DFT results

Cu1 Fe1 Pt1 Rh1 in P4mm, #99 by r²SCAN → largest site-resolved magnetic moment 3.44 μB, saturation magnetization 1.00 T, magnitude of the spin polarisation P at the Fermi energy 33 %, energy of the lowest non-ferromagnetic order relative to the ferromagnetic state 108 meV per magnetic atom
Ru2 Ta1 V1 in P4/mmm, #123 by GGA-PBE → largest site-resolved magnetic moment 1.05 μB, saturation magnetization 0.28 T, magnitude of the spin polarisation P at the Fermi energy 69 %, energy of the lowest non-ferromagnetic order relative to the ferromagnetic state 3 meV per magnetic atom